- HfO₂(-111) (monoclinic, hydroxylated, 2.3 terminal OH nm⁻² + 2.3 bridging OH nm⁻²), surface O atom (bonded to Hf, and to Al of the adsorbate; 0.1 Å above the adsorbate-free surface's top heavy atom) beside the adsorbed product of the step O-H* + O-AlMe(OiPr)* → (O)2Al(OiPr)* + CH4 (earlier: AlMe2(OiPr) monomer binds at O-H and loses Me as CH4), coverage 0.76 × 10¹⁴ cm⁻²: HSE06 ΔSCF on r2SCAN+rVV10 geometries (remark: its lab check passed, but had no case like this; the product may have lower forms) EB(O 1s) (adsorbate-free surface E_vac = 0, calibrated to one experimental line) 534.55 eV, O 1s core-level shift with respect to the substrate line -0.65 eV
- Sb atom occupying an Ti site in amorphous TiSi, sample mean, one value per site: RPBE on r2SCAN geometries (remark: not checked against measurements; a learned potential made the glass; some hops differ from the host atom's; only 2 sites gave a value; sites were chosen for an easy hop of the host's atom) excess activation energy of vacancy-mediated hopping over Ti's own (hop barrier difference less vacancy binding) -0.37 eV
- low-quartz SiO₂(0001) with 2.8 HF per nm² in addition to 9.7 geminal silanols per nm², one impact of a neutral 50 eV Ar atom, incident along the normal, on a line that passes 1.49 Å from H 2.4 Å above the top and 1.65 Å from O 1.6 Å above the top, slab at 0 K, at the moment of the greatest force on the projectile: r2SCAN molecular dynamics (remark: one trajectory, not a mean) net force on the projectile 38.3 eV/Å, distance from the impinging particle to its closest oxygen neighbor 1.47 angstrom, projectile depth d below the host's uppermost atom (d < 0 above it) -0.86 angstrom
- amorphous HfO₂ on an amorphous InGa₃Zn₂O₈ substrate, Hf atom (bonded to 6 O at 2.04 to 2.22 Å; 5.2 Å from the defect's centre; at the interface) at an O vacancy with added N (charge +4; spin moment 1 μB; at the interface) in a stack: r2SCAN ΔSCF on HSE06 geometries (remark: atoms' shifts narrowly missed their lab check; one small model of the interface; the mean of any spin-split line; includes a wider rearrangement of the stack; atoms move off their sites; the frozen core made Hf's shifts 21% too large in test molecules) ΔEB(Hf 4f) referenced to the average line position inside the a-HfO₂ layer without the defect 0.43 eV
- Si(100)-(2×1) with every dimer capped by one NH₂ and one H, the NH₂ groups aligned on one side of the row, surface Si atom (bonded to H and 2 Si, and to F of the adsorbate; 1.6 Å below the adsorbate-free surface's top heavy atom) beside reacted SF6 (split into F4S (with no bond to the surface) and 2 × F (on Si)), coverage 0.85 × 10¹⁴ cm⁻²: r2SCAN+rVV10 (remark: other products may be lower) d_Si-H 1.50 angstrom, interatomic distance between bonded Si atoms 2.35 angstrom, silicon–fluorine bond distance to the adsorbate 1.61 angstrom
- ligand-exchange pathway from VCl₄ + Al(C₂H₅)₃ to V(C₂H₅)Cl₃ + Al(C₂H₅)₂Cl in the gas phase: r2SCAN-D4//ωB97X-D3(BJ) (remark: not checked against measurements) ΔHr(T = 298 K) -60.1 kJ mol⁻¹
- amorphous In-Ga-O with In:Ga = 2:1, O atom (bonded to 2 In and 2 Ga; 2.29 Å from the defect) at an O vacancy (charge +2; the missing O was bonded to 1 In and 2 Ga; nearest metals Ga at 2.1 Å, In at 2.2 Å, Ga at 2.6 Å, Ga at 2.8 Å and In at 3.6 Å): LAK on r2SCAN geometries (remark: such values missed their lab check; a learned potential made the glass; includes a lasting rearrangement of the glass) C_Q(¹⁷O) -2.92 MHz
- monoclinic zirconium dioxide in P2₁/c, No. 14, pair made of Si replacing Zr and F at an interstitial site, C1 geometry, q = -1: HSE06 at r2SCAN's lattice Si-F bond distance at the defect site 1.535 angstrom
- Si dangling bond (backed by two Si and one O) with added O near the interface of SiO2 on Si0.75Ge0.25(001) strained to Si, 0.8 angstroms inside the Si₀.₇₅Ge₀.₂₅ from interface 2: TASK (remark: one site in one model; a lower structure may be missing; the passivant also bonds to other atoms; the same calculation in HSE06 missed its lab check) defect transition level (0/-1) above EV of Si₀.₇₅Ge₀.₂₅ 0.03 eV
- Mo(110)/w-Al₀.₆₇Sc₀.₃₃N(0001)/Mo(110) capacitor in short circuit, 8 cation planes thick, ordered alloy with zigzag chains of the rarer cation, bcc Mo strained to fit the film, single domain, with In in place of all the outermost cations at its top interface, polarized toward the top interface: PBEsol with a finer k-mesh on r2SCAN+rVV10 geometries (remark: the same calculation in HSE06 missed its lab check; an interface reacted) n-type SBH (polarization away from the interface) 0.66 eV, electron injection barrier at the electrode to which the polarization points 0.86 eV, hole SBH at the interface on the tail side of the polarization vector 2.09 eV, hole injection barrier at the electrode to which the polarization points 1.90 eV
- reaction Ir(EtCp)* → Ir* + (EtCp)* on Ir(100): r2SCAN+rVV10//rev-vdW-DF2 (remark: the same calculation in rev-vdW-DF2 missed its lab check; DFT didn't follow the whole path) activation barrier relative to the adsorbed reactant 1.70 eV
- wurtzite aluminum nitride in P6₃mc, No. 186, Ir replacing Al, charge 0, spin 1, about C3v symmetry, nucleus: Al with 4 N at 1.89 to 1.90 Å, 5.4 Å from the atom with the most spin, mean of 3 alike: r2SCAN on HSE06 geometries ²⁷Al CQ 1.82 MHz, Voronoi atomic spin population ρ 0.001 electrons
- wurtzite AlN with Mg on 12.5% of the cation sites and compensating vacancies on 4.17% of the N sites, stress-free, one quasi-random Al42Mg6N46 cell, uniform polarization reversal through the layered hexagonal structure: LDA (remark: not checked against measurements) ΔEsw (switching barrier) 122.6 meV per formula unit, total energy change on polarization reversal with the dopant configuration frozen 11.8 meV per formula unit
- amorphous In-Zn-O with In:Zn = 2:1, Zn atom (bonded to 5 O; 2.85 Å from the defect) at interstitial H (charge -1; as H on metal; nearest metals Zn at 1.9 Å, In at 2.0 Å, Zn at 2.1 Å, Zn at 2.8 Å and In at 3.3 Å): LAK on r2SCAN geometries (remark: such values missed their lab check; a learned potential made the glass; usually not the lowest form at this charge) ⁶⁷Zn quadrupole coupling constant (C_Q) -23.8 MHz
- O vacancy with added F near the amorphous HfO₂/amorphous Al₂O₃ interface, distance from interface 1 into the amorphous Al₂O₃: 5.0 Å: r2SCAN (remark: one site in one model; shallow levels aren't counted) thermodynamically stable charge state for all Fermi levels in the gap of amorphous HfO₂ 1 e
- bilayer of GaSe-type Ga2SSe (Se-Ga-Ga-S from the bottom) on GaS sliding from AbbA BaaB to AbbA CbbC stacking, stacking written from the bottom layer up, anion sites capitalized, lattice mismatch fully accommodated by strain: rev-vdW-DF2 (remark: not checked against measurements; sensitive to the choice of valence shells) interlayer binding energy (in AbbA BaaB stacking) 15.73 meV/Å², sliding energy barrier per cell from AbbA BaaB stacking 12.67 meV per unit cell, sliding barrier per area (out of AbbA BaaB stacking) 1.101 meV/Å², barrier to slide out of AbbA CbbC stacking 12.09 meV per unit cell, peak interlayer shear stress (out of AbbA BaaB stacking) 253 MPa